DFT results

Within r2SCAN+rVV10, against HSE06's band edges, a H interstitial in ordered Ga0.75Al0.25Sb (No. 215) is found to have a defect's deepest level, from the nearer band edge of 0.40 eV, a defect's donor level, below the conduction-band bottom of 0.66 eV, a defect's acceptor level, above the valence-band top of 0.40 eV and a formation energy of interstitial H⁺ at the valence-band top of 1.63 eV.

A Sc-on-Hf substitution in polar orthorhombic hafnium oxide (No. 29) was studied in r2SCAN, against HSE06's band edges, where its defect's deepest level, from the nearer band edge equals 0.91 eV and its dopant acceptor level above the valence-band top equals 0.91 eV.

Within a hydrogen-like model (on r2SCAN+rVV10's band mass), interstitial H in CaAg2SiSe4 (I222) (remark: a hydrogen-like estimate) is found to have a defect's deepest level, from the nearer band edge of 0.02 eV and a defect's acceptor level, above the valence-band top of 0.02 eV.

A H interstitial in ordered CdTe0.25S0.75 (No. 160) was studied in r2SCAN+rVV10, against HSE06's band edges, where its defect's deepest level, from the nearer band edge equals 0.05 eV, its defect's donor level, below the conduction-band bottom equals 0.05 eV, its defect's acceptor level, above the valence-band top equals 0.62 eV and its formation energy of interstitial H⁺ at the valence-band top equals 1.35 eV.

An In-on-Ge substitution in ordered Sn0.125Ge0.875 (No. 215) was studied in a hydrogen-like model (on r2SCAN's band mass) (remark: a hydrogen-like estimate), where its defect's deepest level, from the nearer band edge equals 0.03 eV and its In's acceptor level above the valence-band top equals 0.03 eV.

A Te-on-I substitution in Br2Ge3I4 (No. 164) was studied in r2SCAN+rVV10, against HSE06's band edges, where its defect's deepest level, from the nearer band edge equals 0.52 eV and its dopant acceptor level above the valence-band top equals 0.52 eV.

A Li-on-Be substitution in Be4Mg3Te7 (No. 5) was studied in r2SCAN, against HSE06's band edges, where its defect's deepest level, from the nearer band edge equals 0.40 eV and its dopant acceptor level above the valence-band top equals 0.40 eV.

Within r2SCAN+rVV10, against HSE06's band edges, Li on Mg's site in Mg3ZnTe4 (P-43m) is found to have a defect's deepest level, from the nearer band edge of 0.58 eV and a defect's acceptor level, above the valence-band top of 0.58 eV.

Within r2SCAN+rVV10, against HSE06's band edges, a H interstitial in hexaiododisilane (No. 62) is found to have a defect's deepest level, from the nearer band edge of 1.66 eV, a defect's donor level, below the conduction-band bottom of 1.99 eV, a defect's acceptor level, above the valence-band top of 1.66 eV and a formation energy of interstitial H⁺ at the valence-band top of 0.60 eV.

A Zr-on-Ta substitution in tantalum pentoxide (No. 59) was studied in r2SCAN, against HSE06's band edges, where its defect's deepest level, from the nearer band edge equals 0.67 eV and its defect's acceptor level, above the valence-band top equals 0.67 eV.

A H interstitial in beryllium telluride (No. 186) was studied in r2SCAN+rVV10, against HSE06's band edges, where its defect's deepest level, from the nearer band edge equals 0.73 eV, its defect's donor level, below the conduction-band bottom equals 2.14 eV, its defect's acceptor level, above the valence-band top equals 0.73 eV and its formation energy of interstitial H⁺ at the valence-band top equals 1.66 eV.

Within r2SCAN+rVV10, against HSE06's band edges, a Ca-on-K substitution in Au3Br8K3 (No. 15) is found to have a defect's deepest level, from the nearer band edge of 0.36 eV and a dopant donor level below the conduction-band bottom of 0.46 eV.

Within r2SCAN, against HSE06's band edges, a K-on-Ba substitution in Ba4O10Sn3 (No. 64) is found to have a defect's deepest level, from the nearer band edge of 1.09 eV and a dopant acceptor level above the valence-band top of 1.09 eV.

A Ge-on-As substitution in As4Ga2MgSn (No. 121) was studied in r2SCAN+rVV10, against HSE06's band edges, where its defect's deepest level, from the nearer band edge equals 0.46 eV, its defect's acceptor level, above the valence-band top equals 0.46 eV, its defect's classical barrier to capture equals 0.16 eV and its peak energy of the acceptor's emission equals 0.42 eV.

A Sb-on-Te substitution in hexagonal cadmium telluride (No. 186) was studied in r2SCAN, against HSE06's band edges, where its defect's deepest level, from the nearer band edge equals 0.50 eV and its dopant acceptor level above the valence-band top equals 0.50 eV.

Ga on Si's site in Be2Al5Si2As9 (C2221) was studied in r2SCAN, against HSE06's band edges, where its defect's deepest level, from the nearer band edge equals 0.08 eV and its Ga's acceptor level above the valence-band top equals 0.08 eV.

Within r2SCAN, against HSE06's band edges, a K-on-Ba substitution in Ba4O6Zr (No. 167) is found to have a defect's deepest level, from the nearer band edge of 0.63 eV, a defect's acceptor level, above the valence-band top of 0.63 eV, a defect's classical barrier to capture of 2.18 eV and a peak energy of the acceptor's emission of 2.95 eV.